{"formula": "BaCd2BiSb", "sg": "P3m1", "xc": "r2SCAN+rVV10", "nearest-neighbour Cd–Sb distance [Å]": 2.92, "nearest-neighbour Cd–Bi distance [Å]": 2.95, "nearest-neighbour Ba–Sb distance [Å]": 3.50}
{"formula": "Se3SiTl2", "sg": "P-1", "xc": "r2SCAN+rVV10", "elastic stiffness constant C45 [GPa]": 2.6, "elastic stiffness constant C46 [GPa]": -0.8, "elastic stiffness constant C56 [GPa]": -3.2}
{"formula": "IrRh2Zr", "sg": "P4/mmm", "xc": "r²SCAN", "mean atomic volume [A^3/atom]": 15.3}
{"formula": "CaCrO3", "sg": "P-1", "xc": "r2SCAN+U", "mean atomic volume [A^3/atom]": 11.6}
{"formula": "CsHoSnCl6", "sg": "P312", "xc": "HSE", "remark": "4f levels left out", "calculated minimum direct band gap [eV]": 4.86, "bandgap calculated with spin–orbit coupling (SOC) [eV]": 4.59, "calculated E_g^dir (with SOC) [eV]": 4.61}
{"formula": "Ga9Pt2Y3", "sg": "Immm", "xc": "r²SCAN", "average Bader volume of Y [Å³]": 15.8, "average Bader volume of Pt [Å³]": 23.6, "average Bader volume of Ga [Å³]": 17.9}
{"formula": "Ca3SbO6", "sg": "R-3", "xc": "r²SCAN", "magnetization [T]": 0.081, "electron spin polarisation at ε_F [%]": -100}
{"formula": "LaPdYZn", "sg": "Amm2", "xc": "r²SCAN", "absorptive part of the interband relative permittivity at 3 eV": 7.1, "absorptive part of the interband relative permittivity at 5 eV": 5.3}
{"formula": "AlLa6Si2", "sg": "Immm", "xc": "r²SCAN", "bulk modulus B [GPa]": 42}
{"formula": "Li2SnSe3·7H2O", "sg": "P-1", "xc": "r2SCAN+rVV10", "hole effective mass at 18° from the normal to the ac plane [mₑ]": 1.7, "hole eff. mass (16° from a) [mₑ]": 5.9}
{"formula": "MgRu5Zr4", "sg": "P4/mmm", "xc": "r²SCAN", "reflectivity (450 nm) [%]": 50, "reflectivity (550 nm) [%]": 47, "reflectivity (633 nm) [%]": 50, "reflectivity (650 nm) [%]": 50}
{"formula": "C26H34Br4Ru2", "sg": "P-1", "xc": "r2SCAN+rVV10", "electron effective mass m_n* (density of states) [mₑ]": 4.4, "300 K effective density of conduction-band states N_C [per cm³]": 2.3e+20, "energy of the next conduction band above the lowest one [eV]": 0.15, "effective mass (holes) [mₑ]": 16, "valence-band density-of-states effective mass [mₑ]": 9.6, "N_V (300 K) [per cm³]": 7.4e+20}
{"formula": "NaZr2(AsO4)3 (sodium zirconium arsenate)", "sg": "R-3c", "xc": "r²SCAN", "electron mass m* in the basal (ab) plane [mₑ]": 3.0, "effective electron mass in the c direction [mₑ]": 2.1}
{"formula": "HgP2", "sg": "P63/mmc", "xc": "r2SCAN+rVV10", "formation energy per atom [eV atom⁻¹]": 0.04}
{"formula": "GaNSr2", "sg": "Pnma", "xc": "r2SCAN+rVV10", "hyperbolic bandwidth [eV]": 0.00, "average interband contribution to Im(ε) in the 800–2500 nm range": 19}
{"formula": "ClS3Te2", "sg": "P-1", "xc": "r2SCAN+rVV10", "electron effective mass along a direction 6° from [101] [mₑ]": 0.26, "conduction-band effective mass 18° off the ac-plane normal [mₑ]": 0.79, "electron effective mass along a direction 23° from [10−1] [mₑ]": 4.5}
{"formula": "Li6Sr3Pb5", "sg": "Immm", "xc": "r²SCAN", "Pb 6s electron count per atom (filled states)": 1.7, "occupied Pb 6s band center relative to the Fermi level [eV]": -8.39, "Pb 6p electron count per atom (filled states)": 3.6, "occupied Pb 6p band center relative to the Fermi level [eV]": -1.54}
{"formula": "AlNbPt6", "sg": "P4/mmm", "xc": "r²SCAN", "colour parameter L*": 81, "a* (CIELAB colour)": 0.00, "b* (CIELAB color)": -3, "CIELAB chroma C*": 3}
{"formula": "Cr4TaV", "sg": "F-43m", "xc": "r²SCAN", "formation energy per atom [eV atom⁻¹]": 0.15}
{"formula": "Ir4MgTi3", "sg": "R-3m", "xc": "r²SCAN", "net magnetization [μB per atom]": 0.22}
{"formula": "Hf5P2Te4", "sg": "R-3m", "xc": "HSE", "bandgap calculated with spin–orbit coupling (SOC) [eV]": 0.00}
{"formula": "CoV7", "sg": "I4/mmm", "xc": "r²SCAN", "absorptive part of the interband relative permittivity at 3 eV": 22, "absorptive part of the interband relative permittivity at 5 eV": 9.4}
{"formula": "Ni2PdZr2", "sg": "P4/mbm", "xc": "r²SCAN", "colour parameter L*": 77, "a* (CIELAB colour)": 5, "b* (CIELAB color)": 1, "CIELAB chroma C*": 5}
{"formula": "CrF4In", "sg": "C2/c", "xc": "r2SCAN+U", "largest on-site spin moment (sphere-integrated) [μ_B]": 2.39, "average spin splitting in the highest 1 eV of occupied states [eV]": 0.045, "average spin splitting within 1 eV above the conduction band minimum [eV]": 0.039, "altermagnetic stabilisation energy, min E_other − min E_AM [meV per magnetic atom]": -0.1}